formula & space group & system & functional & remark & formation enthalpy [eV] \\
\hline
Si$_2$TaTi & Immm & neutral Ta antisite on the Ti site, +1% biaxial epitaxial strain on (010) (ordered-phase indexing), 32-atom simulation cell, elemental phases as reference & PBE & - & 0.69 \\
K$_3$Nb$_2$O$_9$Ta & Amm2 & neutral H in an interstitial position, 30-site supercell, all Δμ = 0 relative to the elemental phases & r²SCAN & - & 0.78 \\
In2Si2O7 & C2/m & neutral O vacancy (site 1 of 3), 33-atom cell, from the pure elements & PBEsol & doubtful: it includes the strain energy of another functional's geometry & 5.03 \\
ZrPtSi & Pnma & neutral Zr vacancy, 24-atom cell, from the pure elements & r²SCAN & - & 3.93 \\
AlCuO$_4$Sn & Imma & neutral Sn antisite on the Cu site, 28-site supercell, all Δμ = 0 relative to the elemental phases & SevenNet-l3i5 (machine-learned potential) & doubtful: it relaxed to a cell whose proportions differ from the given one's by over 8% & 1.53 \\
TlGaSSe & P3m1 & neutral S vacancy (next to 3 Tl), 32-atom cell, from the pure elements & PBE+D3(BJ) & - & 1.23 \\
KBr & Pm-3m & neutral K vacancy, 32-atom cell, K-rich & MACE-MPA-0+D3(BJ) (machine-learned potential) & - & 3.34 \\
S$_4$TiZr & P$\bar{3}$m1 & neutral Ti vacancy, 24-site supercell, all Δμ = 0 relative to the elemental phases & PET-OMat-S (machine-learned potential) & doubtful: it includes the strain energy of another functional's geometry & 7.36 \\
GeSbZr & P4/nmm & neutral Zr vacancy, 24-site supercell, all Δμ = 0 relative to the elemental phases & PW91 & doubtful: it includes the strain energy of another functional's geometry & 3.57 \\
AlGaSb$_2$ & P3m1 & neutral Sb vacancy (site 1 of 6), 36-site supercell, all Δμ = 0 relative to the elemental phases & PET-OMat-S+D3(BJ) (machine-learned potential) & - & 2.76 \\
Al$_3$As$_5$In$_2$ & C2 & neutral As vacancy (site 3 of 3), 40-site supercell, all Δμ = 0 relative to the elemental phases & PET-OMat-S (machine-learned potential) & - & 3.14 \\
Al$_2$GaN$_3$ & P3m1 & neutral N vacancy (site 1 of 6), 48-site supercell, all Δμ = 0 relative to the elemental phases & MACE-MPA-0+D3(BJ) (machine-learned potential) & - & 3.97 \\
barium titanate & Pm & neutral Li in an interstitial position, 30-site supercell, all Δμ = 0 relative to the elemental phases & PBE & doubtful: it includes the strain energy of another functional's geometry & 1.10 \\
BeLiP & P4/nmm & neutral Be self-interstitial, 48-site supercell, all Δμ = 0 relative to the elemental phases & r²SCAN & doubtful: it includes the strain energy of another functional's geometry & 4.23 \\
Hf3ZrS5Se3 & Cm & neutral Se vacancy (site 1 of 3), 24-atom cell, from the pure elements & r²SCAN+D3(BJ)-ATM & doubtful: it includes the strain energy of another functional's geometry & 3.94 \\
O$_7$ScSi$_2$Y & C2/m & neutral Si self-interstitial, 44-site supercell, all Δμ = 0 relative to the elemental phases & LDA & doubtful: it includes the strain energy of another functional's geometry & 3.95 \\